Computed values

Compound, Symmetry, System, Method, Remark, Result
HfPd9Ga2, "P4/mmm, tetragonal", -, r²SCAN, -, energy of formation -0.6 eV per atom
YOBr, P4/nmm, -, HSE06+D3, -, computed smallest direct gap 5.823 eV; hole mass (harmonic mean over directions) 0.928 m_e
AgCu3Zn4, P4/mmm, -, r²SCAN, -, lattice constant a 3.973 Å; lattice constant c 6.713 Å; density 8.776 g/cm³; mean distance to the nearest neighbour 2.569 Å; shortest distance from Ag to its first shell of neighbours 2.668 Å; longest distance from Ag to its first shell of neighbours 2.809 Å
Sc2CoRh3Sn2, "Fmmm, orthorhombic", uniaxial strain ε = -1.5% along [100], GGA-PBEsol, -, volume 16 Å³ per atom
Cs3RbK2Sb2, P3m1, -, r²SCAN, doubtful, hole mass (harmonic mean over directions) 1.363 m_e
RuAl2, "Cmcm, orthorhombic", -, HISS, -, density of states within about 0.2 eV of the Fermi level 0.219 states/eV per atom; shear modulus (Hill average) 102.2 GPa; Young's modulus (Hill average) 260.5 GPa; energy relative to the Fddd structure 85.63 meV/atom; Poisson's ratio (Hill average) 0.274; longitudinal speed of sound in a polycrystal 7.186 km/s
SrPbBi2, "P4/mmm, tetragonal", -, PET-OMAD-S (machine-learned potential), -, energy of formation -0.5 eV per atom
Na2Hg2CaBi2, "R-3m, rhombohedral", "biaxial ε∥ = -1%, (0001) plane", r²SCAN, -, strain normal to the (0001) plane 0.913 %
CuMo7, "P4/mmm, tetragonal", -, LDA, -, density of states within about 0.2 eV of the Fermi level 0.884 states/eV per atom
AlIn2N2P, "P3m1, trigonal", -, MACE-MPA-0 (machine-learned potential), -, energy of formation -0.3 eV per atom
In4GaN5, "I-4, tetragonal", -, r²SCAN, -, lattice constant a 7.733 Å; lattice constant c 4.902 Å; density 6.787 g/cm³; mean distance to the nearest neighbour 2.057 Å; shortest distance from N to its first shell of neighbours 1.964 Å; longest distance from N to its first shell of neighbours 2.167 Å
Cs2LuScSe4, R-3m, -, r²SCAN, -, computed band gap 1.8 eV
LiSc2Ni, "P4/mmm, tetragonal", using the MgSc2Ni cell parameters, r²SCAN, -, mean distance to the nearest neighbour 2.834 Å; mean distance from the Li site to its 12 nearest neighbours 3.241 Å
Hf6NO, "R-3, rhombohedral", -, r²SCAN, -, lowest optical phonon at the zone centre (negative if imaginary) 92.49 cm⁻¹
FeMoSe4Cl, "P4/nmm, tetragonal", -, vdW-DF-C09, -, density of states within about 0.4 eV of the Fermi level 0.728 states/eV per atom; largest spin moment on one atom 3.055 μB
TiNBr, R-3m, +0.75% biaxial strain in the (0001) plane, r2SCAN+D3(BJ), -, computed smallest direct gap 1.503 eV
In8AlGaP6Sb4, "C2, monoclinic", -, PET-OMAD-S+D3(BJ) (machine-learned potential), -, volume 27 Å³ per atom
Ba2CoZnO2S2, "P3m1, trigonal", "biaxial ε∥ = +2.4%, (0001) plane", GGA-PBEsol, -, volume 21 Å³ per atom
MgGa2SnN4, "Fmm2, orthorhombic", -, LDA, -, computed band gap 1.3 eV
Li2USe3, C2/m, -, GGA-PBEsol, without LO-TO splitting, top optical phonon 263 cm⁻¹
MoW3Rh8, "P-1, triclinic", -, HSE, -, computed band gap 0.0 eV
IrCuMgGa, "I-4m2, tetragonal", -, r²SCAN, -, density of states within about 0.2 eV of the Fermi level 0.329 states/eV per atom; mean Fermi velocity 7.695 10⁵ m/s
CuAuAgSn2, P3m1, -, GGA-PBEsol, -, volume 20 Å³ per atom
FeSbTe, "P2_1/c, monoclinic", -, GGA-PBEsol, -, computed band gap 0.4 eV